{"compound": "amorphous InGaZnO4", "system": "Ga atom (with a share of the trapped electrons; neighbours O at 1.85, 1.86 and 1.93 Å; nearest metal Zn at 2.55 Å; 3.03 Å from the defect) at interstitial H (charge -1; as a hydroxyl; nearest metals Zn at 2.5 Å, Zn at 2.5 Å, Ga at 2.7 Å, In at 2.9 Å and Ga at 3.0 Å)", "method": "r2SCAN", "remark": "a learned potential made the glass; it may ionize in a larger cell; metals trap two of the electrons, and in HSE06 such forms are almost never as stable as charge +1", "gain of s electrons in the atom's sphere (relative to the same atom without the defect)": 0.11}
{"compound": "methylated amorphous SiO2 with 2.8 Si-CH3/nm² and 1.4 OH/nm² (model of SiOCH)", "system": "reaction O-H* + SiMe3(NEt2) → O-SiMe3* + HNEt2 (SiMe3(NEt2) = (diethylamino)trimethylsilane), cell footprint 1.45 nm², gas pressure set to 10 Pa", "method": "transition-state theory on optB88-vdW//r2SCAN+rVV10", "remark": "r2SCAN+rVV10 missed its lab check on sticking probabilities; one patch of a glass that a learned potential made; the slab may have a lower form", "Arrhenius activation energy of the reaction from the adsorbed state (250 °C) [eV]": 0.48, "log10 of the rate constant of the reaction from the adsorbed state in s⁻¹ (250 °C)": 7.0, "log10 of the reverse rate constant in s⁻¹ (250 °C)": 0.2, "log10 of the reaction probability per collision (250 °C)": -2.7}
{"compound": "SiF3(OSiH3)(aq) + H3PO4(aq) → SiF3(OP(O)(OH)2)(aq) + SiH3(OH)(aq)", "system": "1 M undissociated species in pure water, implicit solvent only", "method": "ωB97M-V/C-PCM//B3LYP-D4", "remark": "checked against only a few measurements", "Gibbs energy of reaction at 25 °C [kJ/mol]": 27.4}
{"compound": "CH3I adsorbate on IrSi(011) with Si termination, indexed with axes b < a < c", "method": "rev-vdW-DF2", "shortest bond from adsorbate I to surface Ir [Å]": 2.84, "C-H bond length within the adsorbate [Å]": 1.09, "C-I bond length within the adsorbate [Å]": 2.19}
{"compound": "free-standing HfO2 slab (parent phase: tetragonal P42/nmc, orientation: (110), cation layers: 6)", "system": "indexed with a = 3.6 Å, b = 3.6 Å, c = 5.2 Å, coverage of 2 H2O per 26 Å² on each surface", "method": "PBEsol on r2SCAN+rVV10 geometries", "remark": "the same calculation in r2SCAN+rVV10 missed its lab check; it may have no barrier to the lower form; only metastable", "surface energy (mean of both faces, relative to the crystal and free H2O at 0 K) [J/m²]": -0.33}
{"compound": "interstitially incorporated Ta in amorphous TaN", "system": "inserted into the largest voids, then relaxed, average over sites", "method": "PBEsol on r2SCAN geometries", "remark": "not checked against measurements; a learned potential made the glass", "solution energy (against bulk Ta) [eV]": -0.10}
{"compound": "Si", "system": "C_i–Sn_Si, charge -1, spin 1/2, about Cs symmetry, nucleus: Si with 3 Si at 2.34 to 2.37 Å and 1 Sn at 2.63 Å, 5.78 Å from the atom with the most spin", "method": "r2SCAN on HSE06 geometries", "remark": "probably depends on the cell's size; the isotropic part lacks core polarization", "isotropic ²⁹Si hyperfine coupling a [MHz]": -92.5, "axial ²⁹Si hyperfine coupling b (A∥ = a + 2b) [MHz]": -6.24}
{"compound": "atomic Cl adsorbed on bare TiN(111), ending in Ti", "system": "coverage 1.08 per nm²", "method": "r2SCAN+rVV10", "remark": "the slab's magnetism is unchecked; the slab's magnetism is probably much exaggerated", "deformation energy of the surface [eV]": 0.03, "interaction energy of the deformed adsorbate and surface [eV]": -5.42, "nonlocal dispersion term of the adsorption energy [eV]": -0.16, "zero-point energy change on adsorption [eV]": 0.04, "highest harmonic wavenumber of the adsorbate [cm-1]": 332}
{"compound": "polar orthorhombic (Pca21) ZrO2 with La on 6.25% of the cation sites, Ce on 3.12% of the cation sites and compensating vacancies on 1.56% of the O sites", "system": "stress-free, one quasi-random Zr29La2CeO63 cell, single domain, axis 1 the long one and 3 along the polarization as counted from fluorite", "method": "r2SCAN", "remark": "not checked against measurements", "piezoelectric constant d33 [pm/V]": -2.3, "piezoelectric constant d31 [pm/V]": -2.9, "piezoelectric constant d32 [pm/V]": -3.1, "piezoelectric constant d15 [pm/V]": -4.1, "piezoelectric constant d24 [pm/V]": 9.3, "piezoelectric constant d33,f of a clamped film (along c) [pm/V]": -4.17}
{"compound": "beta-Si3N4", "system": "Si_N, N site, CN = 3 (Si), d_avg = 1.73 Å, M = 0 μB (q = +1), 1 μB (q = 0)", "method": "r2SCAN", "remark": "one charge is never the lowest (negative U); such values missed their lab check", "emission width at 0 K (electron capture at charge +1) [eV]": 0.49, "emission width at 0 K (hole capture at charge 0) [eV]": 0.43}
{"compound": "Ni in place of one Rh atom 0.7 Å below the stepped Rh(211) surface", "method": "BEEF-vdW on rescaled rev-vdW-DF2 geometries", "remark": "the same calculation in rev-vdW-DF2 missed its lab check on pure metals", "substitution energy (Ni taken from ferromagnetic solid Ni, Rh returned to solid Rh) [eV]": 0.05, "segregation energy (from the like site 4.5 Å deep, negative if this site is favored) [eV]": -0.16}
{"compound": "reaction Ru(chd)(CO)3* + O* → Ru(cyclo[CH2CHCHCHCHCH])(CO)3* + OH* on Ru(10-11)", "system": "chd: 1,3-cyclohexadiene", "method": "r2SCAN+rVV10//rev-vdW-DF2", "remark": "the same calculation in rev-vdW-DF2 missed its lab check; a lower path, on which other bonds change too, may exist", "activation barrier from the separately adsorbed reactants [eV]": 1.58}
{"compound": "amorphous InGaZnO_x (In/Ga/Zn molar ratio 3/1/2)", "system": "Zn atom (neighbours O at 1.96, 1.97 and 1.99 Å; H at 1.70 Å; nearest metal Ga at 2.98 Å; 1.7 Å from the defect) at an O vacancy holding two H (charge +2; as one H on metal and a hydroxyl; the missing O was bonded to 1 In, 1 Ga and 2 Zn; nearest metals Zn at 1.7 Å, Ga at 2.0 Å, Zn at 2.1 Å, In at 3.0 Å and Ga at 3.4 Å)", "method": "LAK ΔSCF on r2SCAN geometries", "remark": "not checked against measurements; a learned potential made the glass; includes a lasting rearrangement of the glass; without the cell's charged background, about 0.2 eV higher per unit of positive charge", "core-level Zn 2p binding-energy shift (relative to its element's mean in the defect-free film) [eV]": 0.58}
{"compound": "amorphous Al2O3 film surface with an areal OH density of 7.2/nm²", "system": "reaction [C6H6N]* + MoCl5 → Cl* + [C6H6N]MoCl4 at a full inhibitor layer of aniline (bound by aniline + OH* → C6H6N* + H2O; 4.5 per nm²), less one molecule per cell,, cell footprint 1.11 nm², gas pressure set to 10 Pa", "method": "transition-state theory on r2SCAN+rVV10", "remark": "not checked against measurements; from a constrained structure, not a true saddle; one patch of a glass that a learned potential made; the slab has a lower form; with estimated vibrations", "log10 of the net rate per site in s⁻¹, ignoring competing reactions (250 °C)": 1.4, "log10 of the net rate per site in s⁻¹, ignoring competing reactions (400 °C)": 0.6, "log10 of the net rate per site in s⁻¹, ignoring competing reactions (550 °C)": 0.1}
{"compound": "clean Mo(110) surface", "system": "tricarbonyl(trimethylenemethane)ruthenium adsorbed on a full inhibitor layer of acetic acid (bound by AcOH → C2H3O* + O* + ½ H2; 3.9 per nm²), slab cell with a surface area of 1.54 nm²", "method": "rev-vdW-DF2//r2SCAN+rVV10", "remark": "not checked against measurements; the inhibitors move aside, over an unknown barrier", "molecular adsorption energy (negative if bound) [eV]": -0.39}
{"compound": "wurtzite Al0.67Sc0.33N with 16.7% La on the cation sublattice", "system": "biaxially strained (+3%) (0001) film, single Al24Sc16La8N48 SQS, coherent polarization reversal through the layered hexagonal phase", "method": "r2SCAN+rVV10", "remark": "not checked against measurements", "switching barrier [meV per formula unit]": 143.5, "energy of the reversed state relative to the start, with the dopants left in place [meV per formula unit]": 10.7, "spontaneous polarization (half the charge switched along c) [μC/cm²]": 77.4}